Relaxed structures from a DFT study of these cases:
- an O vacancy with added H near the interface of Al2O3 on Ga-terminated GaAs(001)
- an O vacancy near the interface of Al2O3 on Ga-terminated GaAs(001)

They can include metastable forms and reference structures, such as a clean host or a free molecule. Learned potentials proposed many of the starting structures, and made any amorphous part.

A periodic cell (Al56As48Ga56H3O94, charge -1), relaxed in r2SCAN:
257
Lattice="11.3358 0 0 0 11.3358 0 -0.0466 0.1965 31.2178" pbc="T T T"
Ga 8.66 8.698 0.167
Ga 2.563 8.82 0.238
Ga 8.163 2.742 0.269
O 1.724 4.077 0.265
Ga 5.795 5.493 0.339
Ga 0.123 11.251 0.323
Ga 5.267 0.466 0.502
Ga 2.859 2.897 0.999
As 9.82 4.281 1.381
As 1.264 7.14 1.474
As 7.069 7.252 1.488
As 4.106 10.039 1.702
As 9.896 10.044 1.744
As 1.34 1.315 1.918
As 6.973 1.444 1.876
As 4.373 4.425 1.964
Ga 8.463 5.717 2.923
Ga 11.22 2.943 2.997
Ga 2.694 5.823 3.046
Ga 5.61 8.582 3.007
Ga 11.296 8.512 3.058
Ga 8.45 0.021 3.206
Ga 5.703 2.94 3.339
Ga 2.786 11.321 3.3
As 1.333 4.317 4.447
As 9.855 7.093 4.442
As 9.854 1.532 4.506
As 4.171 7.197 4.46
As 7.003 9.925 4.53
As 4.208 1.475 4.611
As 7.143 4.402 4.568
As 1.328 9.892 4.582
Ga 11.264 0.061 5.919
Ga 2.742 2.907 5.943
Ga 11.271 5.71 5.906
Ga 5.596 5.764 5.901
Ga 8.446 8.496 5.915
Ga 5.626 0.037 5.988
Ga 8.481 2.915 5.978
Ga 2.788 8.536 5.976
As 4.2 4.319 7.318
As 1.361 7.105 7.341
As 9.861 9.95 7.311
As 1.348 1.454 7.351
As 7.051 1.478 7.354
As 9.892 4.307 7.374
As 7.016 7.124 7.359
As 4.196 9.956 7.374
Ga 8.465 11.368 8.749
Ga 5.604 2.884 8.76
Ga 11.276 2.865 8.788
Ga 2.787 5.708 8.765
Ga 8.435 5.692 8.783
Ga 5.611 8.544 8.793
Ga 11.29 8.546 8.757
Ga 2.768 11.361 8.787
As 1.381 4.277 10.149
As 4.212 1.433 10.16
As 9.863 1.426 10.188
As 7.02 4.273 10.204
As 4.177 7.136 10.192
As 9.867 7.124 10.153
As 1.363 9.935 10.213
As 7.058 9.961 10.156
Ga 2.766 2.83 11.555
Ga 8.423 2.809 11.625
Ga 5.598 5.726 11.607
Ga 11.307 5.708 11.556
Ga 8.461 8.541 11.581
Ga 5.646 11.352 11.588
Ga 11.284 11.363 11.638
Ga 2.769 8.512 11.687
As 9.924 4.232 12.915
As 4.142 4.269 12.925
As 1.39 1.44 13.015
As 7.027 7.171 12.99
As 9.872 9.914 13.031
As 4.26 9.963 13.028
As 7.012 1.384 13.082
As 1.328 7.062 13.063
Ga 8.534 5.709 14.236
Ga 0.027 2.923 14.437
Ga 5.495 2.87 14.364
Ga 2.862 11.402 14.442
Ga 2.665 5.492 14.46
Ga 11.287 8.542 14.514
Ga 5.629 8.554 14.528
Ga 8.441 11.237 14.51
As 7.05 4.322 15.536
As 4.178 6.952 15.692
As 9.925 1.401 15.773
As 9.832 7 15.822
As 1.629 9.825 15.805
As 4.087 1.632 15.945
As 1.124 4.392 16.01
As 7.052 9.908 16.107
Ga 0.315 0.142 16.95
Ga 8.275 2.791 16.864
Ga 5.688 5.64 17.033
Ga 5.763 0.389 17.181
Ga 8.149 7.9 17.318
Ga 2.299 2.836 17.485
Ga 2.996 7.995 17.543
O 6.977 1.75 17.88
H 4.99 4.601 18.015
O 6.637 6.993 17.977
Ga 10.945 6.86 18.08
O 1.313 1.318 18.159
O 8.688 3.65 18.436
O 11.282 10.47 18.469
O 4.529 8.525 18.597
O 4.729 11.258 18.679
O 9.232 7.612 18.862
Al 0.842 8.971 18.853
O 2.741 3.924 19.014
O 11.17 5.166 18.997
H 2.047 7.148 19.293
Al 7.526 2.453 19.479
Al 5.837 7.637 19.529
O 2.198 10.089 19.484
Al 1.077 0.178 19.588
Al 9.964 3.922 19.674
Al 3.963 9.795 19.724
Al 4.356 4.088 20.023
Al 1.306 4.693 20.05
Al 5.219 0.805 20.075
O 6.383 3.803 20.077
O 4.879 6.041 20.144
O 1.913 6.646 20.209
O 6.923 0.771 20.317
O 9.07 2.387 20.388
O 0.271 3.178 20.372
O 7.239 6.947 20.536
O 6.12 9.338 20.507
Al 8.819 7.68 20.56
O 0.148 8.665 20.573
O 4.354 2.261 20.659
Al 7.194 5.216 20.829
O 10.893 11.393 20.778
O 9.016 4.975 20.882
O 1.852 1.013 21.043
O 8.795 9.398 21.024
Al 3.528 6.662 21.096
O 3.857 8.423 21.099
Al 7.368 10.521 21.197
O 4.285 11.035 21.169
O 3.067 4.739 21.289
Al 9.71 1.188 21.388
Al 0.507 7.135 21.426
Al 10.469 9.829 21.479
O 0.363 5.349 21.64
Al 0.87 2.285 21.732
Al 3.421 1.199 21.783
O 9.94 7.188 22.007
O 8.559 0.261 22.239
Al 5.048 9.301 22.18
Al 10.009 5.297 22.381
O 6.718 5.215 22.549
O 10.747 1.885 22.67
O 2.106 2.853 22.873
O 3.549 6.605 22.941
O 6.486 10.351 22.863
O 1.066 7.698 23.021
Al 2.936 4.541 23.058
O 6.021 7.898 23.06
O 6.671 2.147 23.265
O 9.026 3.902 23.33
O 10.758 9.721 23.261
O 3.974 0.919 23.443
Al 5.389 6.216 23.369
Al 7.237 3.823 23.52
O 3.726 9.46 23.549
O 4.581 4.413 23.661
Al 7.645 0.374 23.757
Al 10.646 7.681 23.813
Al 2.645 7.991 23.803
Al 9.828 2.505 24.042
O 10.633 5.875 24.01
Al 7.114 8.914 24.086
O 1.484 0.729 24.277
Al 5.326 1.67 24.273
Al 0.368 10.702 24.424
Al 3.075 10.939 24.423
Al 1.522 2.625 24.637
O 1.981 4.527 24.598
O 8.233 10.233 24.602
O 8.776 7.849 24.67
O 8.744 1.429 24.851
O 11.146 3.129 24.998
O 1.759 9.709 24.965
O 5.295 6.309 25.117
O 6.399 0.536 25.212
O 6.81 4.238 25.166
Al 4.996 4.481 25.438
Al 10.893 4.865 25.393
O 4.675 2.675 25.54
O 2.338 7.239 25.488
Al 9.471 9.416 25.51
O 11.017 8.21 25.562
O 6.101 8.989 25.633
O 10.62 10.802 25.807
O 3.965 11.417 25.924
Al 2.243 5.524 26.05
Al 1.327 8.516 26.221
O 9.397 5.167 26.319
Al 7.781 1.176 26.421
O 2.023 2.338 26.385
Al 5.858 7.37 26.362
Al 5.632 10.56 26.367
Al 8.969 7.124 26.497
Al 3.693 1.745 26.608
Al 7.61 4.6 26.717
O 3.741 4.896 26.676
O 0.617 5.295 26.763
O 7.346 6.537 26.826
O 7.92 2.808 27.044
O 8.873 8.935 27.099
Al 10.543 11.113 27.539
O 6.678 0.179 27.613
O 4.615 7.261 27.605
O 2.082 9.061 27.742
O 9.077 0.703 27.792
Al 0.86 2.325 27.783
O 6.047 4.556 27.796
O 4.815 9.87 27.844
O 0.7 0.58 28.02
O 10.675 3.188 27.996
O 9.952 6.945 27.993
Al 10.415 5.206 28.095
O 4.344 1.693 28.222
Al 4.507 5.565 28.283
Al 9.015 2.677 28.429
Al 3.733 8.568 28.385
O 11.005 9.725 28.501
O 8.627 4.542 28.738
Al 9.655 8.571 28.768
Al 4.826 11.334 28.783
Al 1.417 10.376 28.923
O 1.861 2.858 29.128
O 3.038 5.401 29.151
Al 7.694 11.468 29.217
Al 6.951 4.873 29.291
O 3.015 11.31 29.301
Al 3.134 1.736 29.545
O 0.103 5.362 29.588
O 5.688 6.047 29.744
O 8.423 9.853 29.712
Al 1.714 4.591 29.814
O 8.287 1.859 29.871
O 3.496 8.496 30.059
O 6.012 11.458 30.087
H 10.767 0.955 30.403
O 9.784 7.736 30.467
O 1.164 10.141 30.702
O 6.9 4.216 30.917
O 3.948 1.975 31.063
Ga 10.853 6.268 31.148

A periodic cell (Al56As48Ga56H3O94, charge -1), relaxed in r2SCAN:
257
Lattice="11.3358 0 0 0 11.3358 0 -0.0466 0.1965 31.2178" pbc="T T T"
Ga 8.659 8.703 0.171
Ga 2.568 8.823 0.24
Ga 8.162 2.747 0.272
O 1.732 4.093 0.264
Ga 5.791 5.502 0.34
Ga 0.124 11.255 0.322
Ga 5.266 0.473 0.502
Ga 2.86 2.906 0.996
As 9.819 4.286 1.382
As 1.264 7.146 1.475
As 7.068 7.258 1.489
As 4.107 10.046 1.703
As 9.896 10.051 1.745
As 1.34 1.324 1.913
As 6.972 1.449 1.879
As 4.372 4.433 1.967
Ga 8.463 5.725 2.921
Ga 11.221 2.95 2.995
Ga 2.693 5.83 3.046
Ga 5.611 8.59 3.007
Ga 11.297 8.519 3.056
Ga 8.45 0.027 3.207
Ga 5.704 2.947 3.338
Ga 2.785 11.331 3.296
As 1.333 4.323 4.446
As 9.855 7.1 4.44
As 9.855 1.539 4.505
As 4.172 7.204 4.459
As 7.004 9.932 4.53
As 4.207 1.482 4.609
As 7.144 4.41 4.565
As 1.329 9.902 4.577
Ga 11.266 0.069 5.916
Ga 2.742 2.915 5.942
Ga 11.271 5.718 5.903
Ga 5.598 5.772 5.897
Ga 8.447 8.502 5.914
Ga 5.626 0.045 5.984
Ga 8.482 2.923 5.973
Ga 2.79 8.547 5.969
As 7.052 1.487 7.347
As 4.202 4.328 7.314
As 1.362 7.117 7.332
As 9.863 9.956 7.307
As 1.349 1.461 7.351
As 9.891 4.315 7.371
As 7.017 7.13 7.358
As 4.196 9.963 7.371
Ga 8.468 11.377 8.739
Ga 5.607 2.892 8.754
Ga 11.276 2.874 8.784
Ga 2.79 5.724 8.754
Ga 8.436 5.698 8.782
Ga 5.611 8.551 8.789
Ga 11.292 8.551 8.752
Ga 2.77 11.367 8.785
As 1.382 4.297 10.134
As 7.063 9.969 10.145
As 4.217 1.441 10.154
As 9.861 1.435 10.181
As 7.019 4.28 10.204
As 4.179 7.143 10.19
As 9.872 7.128 10.151
As 1.365 9.938 10.211
Ga 2.772 2.855 11.53
Ga 8.422 2.816 11.624
Ga 5.599 5.734 11.608
Ga 11.311 5.713 11.556
Ga 8.462 8.547 11.57
Ga 5.656 11.358 11.578
Ga 11.282 11.371 11.626
Ga 2.771 8.516 11.686
As 9.926 4.235 12.916
As 4.141 4.276 12.926
As 1.389 1.472 12.975
As 7.035 7.179 12.985
As 9.869 9.923 13.021
As 4.268 9.973 13.015
As 7.014 1.388 13.085
As 1.33 7.065 13.07
Ga 8.549 5.726 14.236
Ga 2.862 0.109 14.382
Ga 0.026 2.915 14.431
Ga 5.497 2.879 14.365
Ga 2.66 5.485 14.472
Ga 5.626 8.553 14.519
Ga 11.288 8.561 14.503
Ga 8.436 11.229 14.51
As 7.069 4.322 15.524
As 4.195 6.938 15.684
As 1.682 9.844 15.734
As 9.934 1.377 15.792
As 9.848 7.011 15.83
As 4.082 1.633 15.943
As 1.108 4.368 16.022
As 7.043 9.908 16.108
Ga 0.414 0.145 16.879
Ga 8.286 2.797 16.866
Ga 5.702 5.627 17.027
Ga 5.762 0.396 17.184
Ga 8.148 7.894 17.317
Ga 2.297 2.822 17.509
Ga 3.019 8.039 17.497
O 6.988 1.75 17.875
H 5.001 4.593 18.004
O 6.651 6.972 17.977
Ga 10.993 6.837 18.083
O 1.305 1.217 18.199
O 8.686 3.664 18.434
O 0.02 10.238 18.412
O 4.557 8.525 18.587
H 10.424 10.079 18.607
O 4.731 11.28 18.691
O 9.251 7.728 18.856
O 2.745 3.932 18.991
O 11.151 5.167 19.008
Al 1.14 8.626 19.058
Al 7.527 2.465 19.474
Al 5.832 7.616 19.526
O 2.228 10.049 19.547
Al 9.978 3.919 19.673
Al 4.032 9.797 19.736
Al 1.125 11.452 19.653
Al 4.33 4.112 20.023
Al 5.209 0.836 20.093
O 6.379 3.807 20.074
Al 1.314 4.789 20.07
O 4.843 6.051 20.145
O 6.917 0.791 20.321
O 0.296 3.196 20.343
O 1.825 6.742 20.273
O 9.087 2.371 20.358
O 7.244 6.943 20.521
O 6.113 9.361 20.497
Al 8.822 7.689 20.56
O 0.141 8.66 20.637
O 4.329 2.283 20.673
O 10.856 11.342 20.674
Al 7.2 5.211 20.827
O 9.009 4.961 20.881
Al 3.441 6.713 21.031
O 8.787 9.406 21.036
O 1.828 0.994 21.085
O 3.879 8.448 21.096
Al 7.358 10.535 21.199
O 4.29 11.06 21.183
O 3.013 4.743 21.258
Al 9.728 1.176 21.358
Al 0.516 7.101 21.479
Al 10.461 9.817 21.519
Al 0.885 2.336 21.715
O 0.328 5.307 21.701
Al 3.409 1.219 21.811
O 9.913 7.181 22.026
O 8.572 0.27 22.231
Al 5.043 9.31 22.196
Al 9.98 5.289 22.397
O 6.72 5.22 22.545
O 10.764 1.87 22.635
O 2.131 2.851 22.868
O 3.52 6.61 22.911
O 6.489 10.362 22.865
Al 2.918 4.574 23.034
O 1.03 7.69 23.084
O 6.021 7.908 23.052
O 6.666 2.14 23.264
O 9.014 3.881 23.321
Al 5.368 6.226 23.332
O 10.759 9.762 23.28
O 3.974 0.908 23.459
Al 7.226 3.82 23.514
O 4.569 4.426 23.624
O 3.713 9.453 23.562
Al 7.652 0.377 23.754
Al 10.624 7.661 23.845
Al 2.635 7.977 23.812
Al 9.836 2.489 24.016
O 10.59 5.864 24.037
Al 7.117 8.915 24.087
O 1.489 0.741 24.295
Al 5.328 1.659 24.279
Al 3.072 10.937 24.44
Al 0.37 10.719 24.451
Al 1.534 2.633 24.635
O 1.983 4.531 24.591
O 8.236 10.233 24.6
O 8.774 7.853 24.678
O 8.752 1.428 24.846
O 11.147 3.123 24.977
O 1.754 9.724 24.996
O 5.277 6.318 25.087
O 6.407 0.538 25.218
O 6.791 4.237 25.158
Al 4.975 4.49 25.4
Al 10.874 4.847 25.406
O 4.661 2.683 25.521
O 2.334 7.24 25.503
Al 9.469 9.422 25.524
O 11.007 8.216 25.583
O 6.099 8.991 25.628
O 10.612 10.811 25.824
O 3.972 11.423 25.935
Al 2.236 5.521 26.052
Al 1.323 8.517 26.234
O 9.383 5.155 26.338
Al 5.844 7.367 26.343
Al 7.786 1.178 26.421
O 2.024 2.35 26.391
Al 5.636 10.56 26.373
Al 8.955 7.124 26.506
Al 3.694 1.756 26.608
Al 7.59 4.596 26.708
O 3.745 4.899 26.664
O 0.609 5.284 26.764
O 7.33 6.532 26.808
O 7.919 2.81 27.045
O 8.86 8.935 27.108
O 6.678 0.181 27.617
O 4.615 7.26 27.598
Al 10.543 11.121 27.554
O 9.075 0.709 27.799
Al 0.861 2.329 27.787
O 6.051 4.553 27.808
O 2.082 9.058 27.756
O 4.818 9.868 27.849
O 0.704 0.583 28.027
O 10.673 3.185 27.998
O 9.937 6.943 28.001
Al 10.402 5.203 28.105
O 4.345 1.7 28.222
Al 4.512 5.564 28.276
Al 9.011 2.68 28.435
Al 3.738 8.565 28.39
O 11.002 9.727 28.507
O 8.633 4.537 28.765
Al 9.65 8.574 28.773
Al 4.826 11.338 28.781
Al 1.42 10.378 28.927
O 1.861 2.861 29.134
O 3.037 5.405 29.136
Al 7.691 11.472 29.221
Al 6.954 4.874 29.301
O 3.018 11.315 29.303
Al 3.136 1.741 29.546
O 0.102 5.367 29.589
O 5.688 6.051 29.745
O 8.421 9.857 29.718
Al 1.715 4.598 29.81
O 8.282 1.861 29.877
O 3.506 8.495 30.066
O 6.009 11.463 30.088
H 10.767 0.956 30.401
O 9.784 7.741 30.472
O 1.168 10.145 30.705
O 6.894 4.22 30.928
O 3.948 1.983 31.063
Ga 10.854 6.272 31.149

A periodic cell (Al56As48Ga56H3O94, charge -1), relaxed in r2SCAN:
257
Lattice="11.3358 0 0 0 11.3358 0 -0.0466 0.1965 31.2178" pbc="T T T"
Ga 8.653 8.7 0.167
Ga 2.56 8.821 0.238
Ga 8.158 2.745 0.269
O 1.721 4.086 0.269
Ga 5.789 5.497 0.337
Ga 0.116 11.252 0.319
Ga 5.263 0.469 0.504
Ga 2.854 2.901 0.999
As 9.812 4.285 1.381
As 1.256 7.145 1.474
As 7.06 7.257 1.486
As 4.099 10.043 1.702
As 9.887 10.05 1.742
As 1.33 1.321 1.912
As 6.966 1.449 1.878
As 4.366 4.432 1.963
Ga 8.453 5.723 2.918
Ga 11.212 2.948 2.993
Ga 2.685 5.828 3.043
Ga 5.602 8.588 3.005
Ga 11.287 8.518 3.054
Ga 8.442 0.026 3.205
Ga 5.695 2.947 3.336
Ga 2.776 11.328 3.294
As 1.323 4.324 4.444
As 9.844 7.101 4.437
As 9.845 1.539 4.504
As 4.161 7.204 4.458
As 6.993 9.932 4.528
As 4.197 1.482 4.606
As 7.133 4.411 4.563
As 1.317 9.902 4.575
Ga 11.254 0.069 5.914
Ga 2.731 2.915 5.938
Ga 11.258 5.719 5.899
Ga 5.586 5.771 5.895
Ga 8.435 8.502 5.91
Ga 5.614 0.045 5.981
Ga 8.47 2.923 5.972
Ga 2.776 8.548 5.968
As 1.337 1.464 7.347
As 7.037 1.488 7.345
As 4.188 4.329 7.312
As 1.346 7.119 7.329
As 9.849 9.957 7.305
As 9.876 4.319 7.368
As 7.003 7.132 7.355
As 4.181 9.967 7.368
Ga 2.774 5.727 8.748
Ga 8.452 11.379 8.735
Ga 5.591 2.893 8.753
Ga 11.263 2.879 8.776
Ga 8.417 5.699 8.781
Ga 5.594 8.553 8.783
Ga 11.274 8.552 8.751
Ga 2.756 11.373 8.783
As 1.367 4.3 10.129
As 7.042 9.972 10.139
As 4.2 1.448 10.158
As 9.845 1.444 10.171
As 6.999 4.283 10.205
As 4.161 7.145 10.184
As 9.852 7.128 10.151
As 1.348 9.943 10.204
Ga 2.755 2.866 11.534
Ga 8.407 2.818 11.62
Ga 5.571 5.734 11.609
Ga 11.294 5.71 11.552
Ga 8.434 8.547 11.564
Ga 5.64 11.361 11.577
Ga 11.266 11.382 11.612
Ga 2.755 8.523 11.678
As 9.911 4.234 12.918
As 4.113 4.287 12.946
As 1.37 1.479 12.969
As 7.002 7.18 12.984
As 9.841 9.939 12.992
As 4.245 9.98 13.01
As 6.998 1.395 13.08
As 1.303 7.077 13.057
Ga 8.509 5.712 14.219
Ga 2.833 0.112 14.38
Ga -0.019 2.878 14.437
Ga 5.492 2.887 14.369
Ga 2.64 5.536 14.478
Ga 5.587 8.555 14.52
Ga 11.268 8.599 14.468
Ga 8.428 11.239 14.502
As 7.061 4.321 15.548
As 4.156 6.961 15.724
As 1.641 9.861 15.713
As 9.931 1.348 15.805
As 9.804 7.051 15.773
As 4.095 1.618 15.934
As 1.142 4.303 16.001
As 7.025 9.906 16.085
Ga 8.289 2.767 16.859
Ga 5.676 5.63 17.032
Ga 0.369 11.428 16.979
Ga 5.768 0.384 17.182
Ga 8.1 7.916 17.291
Ga 2.358 2.791 17.499
Ga 2.964 8.066 17.548
O 6.985 1.741 17.877
H 4.999 4.586 18.008
H 0.118 4.761 17.958
O 6.634 6.971 17.978
Ga 10.912 7.129 18.011
O 1.349 1.296 18.177
O 8.757 3.581 18.443
O 0.088 10.394 18.496
O 4.534 8.491 18.614
O 4.764 11.252 18.691
O 9.208 7.662 18.842
O 11.21 5.073 18.872
O 2.782 3.917 18.997
Al 1.05 8.926 18.972
Al 7.55 2.424 19.483
Al 5.835 7.606 19.54
Al 1.129 0.161 19.619
O 2.293 10.114 19.61
Al 9.977 3.834 19.736
Al 4.053 9.782 19.76
Al 4.372 4.077 20.032
Al 5.249 0.808 20.086
O 6.413 3.787 20.059
Al 1.43 4.746 20.137
O 4.874 6.009 20.167
O 6.953 0.766 20.314
O 1.88 6.622 20.27
O 9.08 2.361 20.432
O 0.311 3.191 20.369
O 7.25 6.937 20.527
O 6.131 9.342 20.496
Al 8.823 7.691 20.561
O 0.177 8.65 20.601
O 4.38 2.257 20.667
O 9.031 4.967 20.847
Al 7.204 5.204 20.816
O 10.915 11.379 20.78
Al 3.474 6.689 21.038
O 8.811 9.405 21.019
O 1.873 1.027 21.067
O 3.907 8.419 21.117
Al 7.381 10.515 21.204
O 4.344 11.043 21.198
O 3.05 4.665 21.289
Al 9.735 1.157 21.416
Al 0.572 7.104 21.421
Al 10.494 9.81 21.479
O 0.288 5.321 21.61
Al 0.889 2.3 21.745
Al 3.449 1.19 21.792
O 9.914 7.191 22.014
Al 5.066 9.292 22.212
O 8.566 0.251 22.256
Al 9.98 5.311 22.383
O 6.725 5.205 22.535
O 10.762 1.886 22.678
O 2.104 2.86 22.904
O 3.543 6.577 22.916
O 6.504 10.337 22.872
O 1.064 7.674 23.043
Al 2.947 4.545 23.068
O 6.037 7.89 23.068
O 6.667 2.137 23.267
O 9.017 3.899 23.317
Al 5.385 6.209 23.348
O 10.765 9.718 23.266
O 3.973 0.912 23.46
Al 7.229 3.815 23.517
O 3.728 9.445 23.566
O 4.595 4.399 23.655
Al 7.65 0.368 23.769
Al 10.651 7.68 23.805
Al 2.655 7.962 23.8
Al 9.829 2.513 24.042
O 10.62 5.874 24.012
Al 7.133 8.901 24.102
O 1.483 0.731 24.294
Al 5.327 1.665 24.283
Al 0.369 10.704 24.433
Al 3.072 10.932 24.437
Al 1.52 2.628 24.648
O 1.986 4.539 24.607
O 8.238 10.234 24.623
O 8.769 7.849 24.678
O 8.746 1.435 24.853
O 11.144 3.137 25.003
O 1.756 9.715 24.979
O 5.287 6.307 25.102
O 6.402 0.533 25.219
O 6.811 4.236 25.164
Al 4.997 4.481 25.434
Al 10.896 4.872 25.396
O 4.678 2.674 25.547
O 2.346 7.24 25.495
Al 9.478 9.411 25.52
O 11.015 8.206 25.565
O 6.102 8.984 25.637
O 10.62 10.801 25.815
O 3.968 11.415 25.935
Al 2.246 5.527 26.061
Al 1.328 8.514 26.22
O 9.397 5.165 26.325
Al 7.784 1.175 26.425
O 2.025 2.343 26.395
Al 5.851 7.362 26.354
Al 5.636 10.555 26.374
Al 8.964 7.121 26.502
Al 3.693 1.745 26.613
Al 7.608 4.597 26.716
O 3.746 4.894 26.678
O 0.617 5.3 26.77
O 7.339 6.532 26.821
O 7.921 2.807 27.048
O 8.871 8.932 27.107
Al 10.543 11.114 27.545
O 6.678 0.178 27.618
O 4.613 7.258 27.602
O 2.081 9.057 27.746
O 9.077 0.705 27.798
Al 0.86 2.325 27.79
O 6.049 4.553 27.799
O 4.817 9.866 27.851
O 0.701 0.58 28.026
O 10.675 3.188 28.002
O 9.946 6.943 28
Al 10.414 5.205 28.098
O 4.343 1.693 28.229
Al 4.509 5.563 28.283
Al 9.014 2.678 28.434
Al 3.733 8.564 28.387
O 11.003 9.725 28.507
O 8.628 4.541 28.746
Al 9.653 8.57 28.771
Al 4.825 11.333 28.786
Al 1.417 10.374 28.924
O 1.859 2.857 29.138
O 3.039 5.4 29.15
Al 7.691 11.469 29.22
Al 6.952 4.874 29.293
O 3.015 11.308 29.306
Al 3.132 1.734 29.55
O 0.102 5.364 29.591
O 5.688 6.049 29.742
O 8.42 9.854 29.716
Al 1.712 4.593 29.816
O 8.284 1.86 29.876
O 3.494 8.492 30.062
O 6.009 11.459 30.091
H 10.762 0.954 30.398
O 9.78 7.737 30.472
O 1.161 10.143 30.704
O 6.894 4.218 30.92
O 3.943 1.978 31.068
Ga 10.849 6.269 31.148
